ordered Cs2S0.5Se0.5 [R-3m], neutral missing sulfur atom, 24-atom host supercell by r²SCAN => mean outward displacement of first-shell atoms from the defect site 0.171 angstrom, maximum host-atom displacement 0.186 angstrom
TmNiSb [F-43m], neutral antisite antimony on the nickel sublattice, 24-atom host supercell by GGA-PBEsol => mean outward displacement of first-shell atoms from the defect site 0.231 angstrom, maximum host-atom displacement 0.297 angstrom
zinc metastannate (ZnSnO3) [Pnc2], neutral antisite tin on the zinc sublattice, 40-atom host supercell by r²SCAN => mean outward displacement of first-shell atoms from the defect site -0.022 angstrom, maximum host-atom displacement 0.125 angstrom
Sr2Fe2OSe2F2 [I4/mmm], neutral Fe vacancy, 36-atom cell by r²SCAN => mean outward displacement of first-shell atoms from the defect site 0.101 angstrom, maximum host-atom displacement 0.179 angstrom
La2Zn2In [P4/mbm], neutral antisite lanthanum on the indium sublattice, 30-atom host supercell by r²SCAN => mean outward displacement of first-shell atoms from the defect site 0.137 angstrom, maximum host-atom displacement 0.140 angstrom
Ti6CoSe2 [P31m], neutral missing titanium atom (11-fold site), 27-atom host supercell by r²SCAN => mean outward displacement of first-shell atoms from the defect site -0.039 angstrom, maximum host-atom displacement 0.117 angstrom
Sc3FeC3 [Cmcm], neutral missing scandium atom (site 2 of 2), 28-atom host supercell by GGA-PBEsol => mean outward displacement of first-shell atoms from the defect site 0.089 angstrom, maximum host-atom displacement 0.186 angstrom
Hf2CSb [P63/mmc], neutral C vacancy, 32-atom cell by r²SCAN => mean outward displacement of first-shell atoms from the defect site 0.059 angstrom, maximum host-atom displacement 0.059 angstrom
Sr2Pd4GeBi3 [P-4m2], neutral antisite palladium on the bismuth sublattice (5-fold site), 30-atom host supercell by r²SCAN => mean outward displacement of first-shell atoms from the defect site -0.156 angstrom, maximum host-atom displacement 0.254 angstrom
Y4Pd3Ge [Pmm2], neutral missing germanium atom, 32-atom host supercell by r²SCAN => mean outward displacement of first-shell atoms from the defect site 0.026 angstrom, maximum host-atom displacement 0.134 angstrom
InGeI3 [Cmcm], neutral missing indium atom, 30-atom host supercell by r²SCAN => mean outward displacement of first-shell atoms from the defect site -0.039 angstrom, maximum host-atom displacement 0.243 angstrom
Mg2HfGa5 [P-1], neutral missing hafnium atom, 32-atom host supercell by r²SCAN => mean outward displacement of first-shell atoms from the defect site -0.093 angstrom, maximum host-atom displacement 0.132 angstrom
Sr3Bi2Se6 [R-3m], neutral missing selenium atom (next to 6 Sr), 33-atom host supercell by r2SCAN+D3(BJ) => mean outward displacement of first-shell atoms from the defect site -0.003 angstrom, maximum host-atom displacement 0.034 angstrom
ordered Hf1.5Zr1.5C2N [P-3m1], neutral antisite carbon on the nitrogen sublattice, 36-atom host supercell by r²SCAN => mean outward displacement of first-shell atoms from the defect site -0.011 angstrom, maximum host-atom displacement 0.022 angstrom
YAuIn [P31m], neutral antisite gold on the indium sublattice, 27-atom host supercell by r²SCAN => mean outward displacement of first-shell atoms from the defect site 0.062 angstrom, maximum host-atom displacement 0.123 angstrom
Ti6V7 [R-3m], neutral missing titanium atom (15-fold site), 52-atom host supercell by r²SCAN => mean outward displacement of first-shell atoms from the defect site 0.083 angstrom, maximum host-atom displacement 0.141 angstrom
Fe3Si [P4/mmm], neutral Fe-on-Si antisite, 32-atom cell by GGA-PBEsol => mean outward displacement of first-shell atoms from the defect site 0.016 angstrom, maximum host-atom displacement 0.039 angstrom
ordered Sn0.5Ge0.5S0.25Te0.75 [Pm], neutral antisite sulfur on the tellurium sublattice (next to 2 Ge and 1 Sn), 32-atom host supercell by r2SCAN+rVV10 => mean outward displacement of first-shell atoms from the defect site -0.210 angstrom, maximum host-atom displacement 0.235 angstrom
Pt12AuSb3 [P4/mmm], neutral Pt vacancy (site 1 of 5), 32-atom cell by r²SCAN => mean outward displacement of first-shell atoms from the defect site -0.026 angstrom, maximum host-atom displacement 0.077 angstrom
YRhAu2 [I4/mmm], neutral antisite gold on the rhodium sublattice, 36-atom host supercell by r²SCAN => mean outward displacement of first-shell atoms from the defect site 0.043 angstrom, maximum host-atom displacement 0.101 angstrom
MgPtPdAu [Pmmm], neutral missing gold atom, 32-atom host supercell by r²SCAN => mean outward displacement of first-shell atoms from the defect site -0.057 angstrom, maximum host-atom displacement 0.091 angstrom
ordered Ta0.2Nb0.8Mo [P4/mmm], neutral antisite niobium on the tantalum sublattice, 40-atom host supercell by r²SCAN => mean outward displacement of first-shell atoms from the defect site -0.001 angstrom, maximum host-atom displacement 0.007 angstrom
Hf2SnS4Se2 [P3m1], neutral missing sulfur atom (site 3 of 4), 36-atom host supercell by r2SCAN+D3(BJ) => mean outward displacement of first-shell atoms from the defect site 0.022 angstrom, maximum host-atom displacement 0.644 angstrom
Y6SiTe3S2 [C2/m], neutral S vacancy, 36-atom cell by r²SCAN => mean outward displacement of first-shell atoms from the defect site 0.048 angstrom, maximum host-atom displacement 0.056 angstrom
Y2CoNi3Ga4 [P-4m2], neutral Ga vacancy (site 1 of 3), 30-atom cell by r²SCAN => mean outward displacement of first-shell atoms from the defect site -0.779 angstrom, maximum host-atom displacement 0.780 angstrom
In7GaP7Sb [Cm], neutral P vacancy (site 4 of 7), 32-atom cell by r²SCAN => mean outward displacement of first-shell atoms from the defect site -0.267 angstrom, maximum host-atom displacement 1.270 angstrom
Ba3SrFe2O9 [P-3m1], neutral missing oxygen atom (6-fold site), 45-atom host supercell by r²SCAN (remark: not the ground state) => mean outward displacement of first-shell atoms from the defect site 0.087 angstrom, maximum host-atom displacement 0.346 angstrom
ordered Ru2ZnSn0.5Ge0.5 [P4/mmm], neutral antisite germanium on the zinc sublattice (8-fold site), 32-atom host supercell by r²SCAN => mean outward displacement of first-shell atoms from the defect site -0.046 angstrom, maximum host-atom displacement 0.052 angstrom
ordered Cd0.625Hg0.375Te [P-4], neutral missing cadmium atom (site 2 of 4), 32-atom host supercell by r²SCAN => mean outward displacement of first-shell atoms from the defect site -0.243 angstrom, maximum host-atom displacement 0.248 angstrom
Ca3TaNb3N8 [R-3m], neutral Ta-on-Nb antisite, 30-atom cell by r²SCAN => mean outward displacement of first-shell atoms from the defect site -0.017 angstrom, maximum host-atom displacement 0.024 angstrom
MgMn2P2O8F2 [P-1], neutral missing manganese atom (site 2 of 2), 30-atom host supercell by r²SCAN => mean outward displacement of first-shell atoms from the defect site 0.149 angstrom, maximum host-atom displacement 0.391 angstrom
NbW3S5Se3 [P3m1], neutral missing sulfur atom (site 2 of 5), 36-atom host supercell by r2SCAN+D3(BJ) => mean outward displacement of first-shell atoms from the defect site -0.020 angstrom, maximum host-atom displacement 0.060 angstrom